Computed values

compound; space group; case; theory; remark; result
zircon-type lutetium vanadate; I4₁/amd, #141; substitutional phosphorus impurity at the oxygen site (P_O), doped with 4.17% phosphorus; r²SCAN; -; "net spin moment of the cell 1 μB; largest spin moment on one atom 0.362 μB"
CsCdCl₂Br; P4/mmm, #123; substitutional sulfur impurity at the chlorine site (SCl), 1 out of 12; r²SCAN; -; "net spin moment of the cell 1 μB; largest spin moment on one atom 0.703 μB"
LiTlPb₂O₆; R3, #146; substitutional indium impurity at the lead site (InPb) (site 2 of 2), 1 out of 8; DFT-LDA; -; "net spin moment of the cell 1 μB; largest spin moment on one atom 0.112 μB"
Ba₂BiTaO₆; C2/m, #12; substitutional phosphorus impurity at the oxygen site (PO) (4-fold site), 1 out of 18; r2SCAN+D3(BJ); -; "net spin moment of the cell 1 μB; largest spin moment on one atom 0.557 μB"
Gd2O3; Ia-3; Hf substituting for Gd (site 1 of 2), 1 in 16; DD-PBE0; doubtful; "net spin moment of the cell 104.2 μB; largest spin moment on one atom 6.831 μB"
W₂CrTeO₁₂; P1, #1; neutral interstitial oxygen (Oᵢ), periodic cell with 32 atoms; r²SCAN; -; "net spin moment of the cell 2 μB; largest spin moment on one atom 0.818 μB"
V₂GaC MAX phase; -; substitutional iron impurity at the vanadium site (Fe_V), 1 out of 16; r2SCAN+rVV10; doubtful; net spin moment of the cell 2.215 μB
Ba₃SrNb₂O₉; P3̄m1, #164; substitutional hafnium impurity at the niobium site (HfNb), 1 out of 4; DFT-LDA; -; "net spin moment of the cell 0.999 μB; largest spin moment on one atom 0.252 μB"
SrPbSe₂; P4/mmm, #123; substitutional indium impurity at the lead site (InPb), 1 out of 8; sX-LDA; -; "net spin moment of the cell 1 μB; largest spin moment on one atom 0.380 μB"
TiSn2S2Se4; P-3m1; P substituting for Se (next to 3 Ti), 1 in 16; DFT-LDA; doubtful: the moment doesn't fit the electron count, so bands are partly filled on this k-mesh; "net spin moment of the cell 0.548 μB; largest spin moment on one atom 0.054 μB"
ordered InP₀.₆₂₅As₀.₃₇₅; Cm, #8; substitutional iron impurity at the indium site (FeIn) (site 5 of 6), 1 out of 16; DD-r2SCANH; -; "net spin moment of the cell 5 μB; largest spin moment on one atom 3.710 μB"
ordered GaP₀.₇₅Sb₀.₂₅; I4̄2m, #121; substitutional silicon impurity at the phosphorus site (SiP) (site 2 of 2), 1 out of 12; rMS-RPBEl; doubtful; "net spin moment of the cell 0.263 μB; largest spin moment on one atom 0.038 μB"
K₂HTiF₇; P2₁/m, #11; substitutional bismuth impurity at the titanium site (BiTi), 1 out of 4; DFT-LDA; -; "net spin moment of the cell 1 μB; largest spin moment on one atom 0.362 μB"
SrAgVO₄; P2₁/m, #11; substitutional molybdenum impurity at the vanadium site (Mo_V), 1 out of 4; BEEF-vdW; -; "net spin moment of the cell 0.991 μB; largest spin moment on one atom 0.405 μB"
MgCdZn2O4; Pm; N substituting for O (next to 2 Cd, 1 Mg and 1 Zn), 12.5% N; GGA-PBEsol; -; "net spin moment of the cell 1 μB; largest spin moment on one atom 0.424 μB"
RaSrBr₄; R3̄m, #166; neutral interstitial radium (Raᵢ), periodic cell with 24 atoms; GGA-PBEsol; doubtful: the moment doesn't fit the electron count, so bands are partly filled on this k-mesh; "net spin moment of the cell 1.752 μB; largest spin moment on one atom 0.235 μB"
Ba4P2S; I41/amd; neutral F interstitial, 28-atom cell; DD-r2SCANH; -; net spin moment of the cell 1 μB
LT-TiPtGe; -; substitutional bismuth impurity at the platinum site (BiPt), doped with 25% bismuth; r²SCAN; -; "net spin moment of the cell 3.094 μB; largest spin moment on one atom 0.640 μB"
CaGa₄O₇; C2/c, #15; substitutional carbon impurity at the oxygen site (CO) (site 2 of 4), doped with 7.14% carbon; r²SCAN; -; net spin moment of the cell 2 μB
Be₂ZnSe₃; Cc, #9; substitutional antimony impurity at the selenium site (SbSe) (site 1 of 3), 1 out of 18; mBJ; -; "net spin moment of the cell 1 μB; largest spin moment on one atom 0.265 μB"
AgCu2Cl4; P-42m; Zn substituting for Cu, 1 in 8; HSE; -; net spin moment of the cell 3 μB
β-Y2Si2O7; C2/m; Br substituting for O (site 1 of 3), 1 in 21; DFT-LDA; -; "net spin moment of the cell 0.926 μB; largest spin moment on one atom 0.130 μB"
Cs3KS2; P-4m2; neutral Cs vacancy (site 1 of 3), 24-atom cell; HSE; -; "net spin moment of the cell 1 μB; largest spin moment on one atom 0.096 μB"
CePtAl₄Ge₂; R3̄m, #166; neutral missing aluminum atom (VAl) (4-fold site), periodic cell with 32 atoms; GGA-PBEsol; -; "net spin moment of the cell 1.061 μB; largest spin moment on one atom 0.277 μB"
Y3GaS6; Cmc21; Pb substituting for Ga, 1 in 4; r²SCAN; -; "net spin moment of the cell 1 μB; largest spin moment on one atom 0.260 μB"
alpha-PbO2-type germanium(IV) oxide; Pbcn, #60; substitutional magnesium impurity at the germanium site (MgGe), 1 out of 8; GGA-PBEsol; -; "net spin moment of the cell 2 μB; largest spin moment on one atom 0.204 μB"
ZrSiO₄ (zirconium(IV) silicate); I4₁/amd, #141; substitutional cadmium impurity at the silicon site (CdSi), 1 out of 6; mBJ; -; "net spin moment of the cell 2 μB; largest spin moment on one atom 0.624 μB"
Zn₂TiO₄ (dizinc titanate); Fd3̄m, #227; substitutional aluminum impurity at the zinc site (AlZn), 1 out of 8; WC; -; "net spin moment of the cell 1 μB; largest spin moment on one atom 0.384 μB"
CaTiO₃ (calcium titanium trioxide); Imma, #74; substitutional arsenic impurity at the oxygen site (AsO) (4-fold site), 1 out of 24; r2SCAN+D3(BJ)-ATM; -; "net spin moment of the cell 1 μB; largest spin moment on one atom 0.378 μB"
ordered AlAs₀.₄Sb₀.₆; R3m, #160; neutral missing aluminum atom (VAl) (site 1 of 5), periodic cell with 40 atoms; AM05; doubtful: the moment doesn't fit the electron count, so bands are partly filled on this k-mesh; "net spin moment of the cell 0.729 μB; largest spin moment on one atom 0.146 μB"
LuWO4Cl; P-1; neutral Lu vacancy, 42-atom cell; DFT-LDA; -; "net spin moment of the cell 1 μB; largest spin moment on one atom 0.339 μB"
WMoS2Se2; Pmn21; Sc substituting for W, 1 in 4; rVV10; doubtful: the cell isn't fully relaxed; "net spin moment of the cell 0.079 μB; largest spin moment on one atom 0.166 μB"